Calculations on a Zn atom (bonded to 5 O; to 4 O without the defect; 3.97 Å from the defect) at an O vacancy (charge 0; the missing O was bonded to 1 Ga and 3 Zn; nearest metals Ga at 1.4 Å, Zn at 1.6 Å, Zn at 2.2 Å, Zn at 2.3 Å and Zn at 3.2 Å) in a-GaZnO (Ga:Zn = 1:2) with LAK on r2SCAN geometries (remark: such values missed their lab check; a learned potential made the glass) yield a QCC C_Q for Zn-67 of 14.5 MHz.
Calculations on a Zn atom (bonded to 3 O; to 5 O without the defect; 3.60 Å from the defect) at an O vacancy holding one H (charge +1; as H on metal; the missing O was bonded to 2 Ga and 1 Zn; nearest metals Ga at 1.7 Å, Zn at 2.0 Å, Ga at 2.9 Å, Zn at 3.1 Å and Ga at 3.4 Å) in a-GaZnO (Ga:Zn = 1:5) with HSE06 on r2SCAN geometries (remark: such values missed their lab check; a learned potential made the glass; the sign means little, as η is near 1) yield a QCC C_Q for Zn-67 of -48.9 MHz.
With r2SCAN, we obtain for a Zn atom (bonded to 4 O; 3.21 Å from the defect) at two interstitial H from a split H2 (charge 0; as one H on metal and a hydroxyl; the metals nearest to either H are Zn at 1.7 Å, Zn at 1.8 Å, Zn at 2.2 Å, In at 2.6 Å and In at 2.8 Å) in amorphous In-Ga-Zn oxide (In:Ga:Zn = 2:1:3) (remark: such values missed their lab check; a learned potential made the glass) a QCC C_Q for Zn-67 of 18.9 MHz and an asymmetry parameter of the nuclear quadrupole interaction of 0.80.
Calculations on a Zn atom (bonded to 4 O; 2.70 Å from the defect) at interstitial H (charge -1; as a hydroxyl; nearest metals Zn at 2.4 Å, Zn at 2.7 Å, Zn at 2.7 Å, In at 2.8 Å and In at 2.9 Å) in a-InZnO (In:Zn = 1:3) with HSE06 on r2SCAN geometries (remark: such values missed their lab check; a learned potential made the glass; it may ionize in a larger cell; metals trap two of the electrons, and in HSE06 such forms are almost never as stable as charge +1; includes a lasting rearrangement of the glass) yield a QCC C_Q for Zn-67 of -12.6 MHz.
Calculations on a Zn atom (bonded to 4 O; 2.50 Å from the defect) at interstitial H (charge -1; as a hydroxyl; nearest metals Zn at 2.5 Å, Zn at 2.6 Å, Zn at 2.6 Å, Zn at 2.7 Å and In at 2.7 Å) in a-InZnO (In:Zn = 1:5) with HSE06 on r2SCAN geometries (remark: such values missed their lab check; a learned potential made the glass; it may ionize in a larger cell; metals trap two of the electrons, and in HSE06 such forms are almost never as stable as charge +1; includes a lasting rearrangement of the glass) yield a QCC C_Q for Zn-67 of -5.9 MHz.
With r2SCAN with semicore states, we obtain for a Zn atom (bonded to 4 O at 1.90 to 2.02 Å) in amorphous In-Zn oxide (In:Zn = 1:2) (defect-free, quenched sample 6) (remark: such values missed their lab check; a learned potential made the glass) a QCC C_Q for Zn-67 of 22.4 MHz.
Calculations on a Zn atom (neighbours O at 1.88, 1.93, 2.01 and 2.25 Å; nearest metal Ga at 2.84 Å; 2.48 Å from the defect) at interstitial H (charge +1; as a hydroxyl; nearest metals Ga at 2.3 Å, Zn at 2.4 Å, Zn at 2.5 Å, Ga at 2.7 Å and Ga at 2.8 Å) in a-GaZnO (Ga:Zn = 1:1) with HSE06 on r2SCAN geometries (remark: such values missed their lab check; a learned potential made the glass) yield a QCC C_Q for Zn-67 of -39.1 MHz and an asymmetry parameter of the nuclear quadrupole interaction of 0.68.
Calculations on a Zn atom (neighbours O at 1.92, 2.09 and 2.15 Å; H at 1.62 Å; nearest metal Ga at 2.85 Å; 1.62 Å from the defect) at an O vacancy holding one H (charge -1; as H on metal; the missing O was bonded to 3 In and 1 Zn; nearest metals In at 2.1 Å, Zn at 2.3 Å, In at 2.4 Å, In at 2.4 Å and In at 3.1 Å) in amorphous phase of In-Ga-Zn-O with 1:3:6 cation stoichiometry with LAK on r2SCAN geometries (remark: such values missed their lab check; a learned potential made the glass; it may ionize in a larger cell; metals trap two of the electrons, and in HSE06 such forms are almost never as stable as charge +1) yield a QCC C_Q for Zn-67 of 44.6 MHz and an asymmetry parameter of the nuclear quadrupole interaction of 0.72.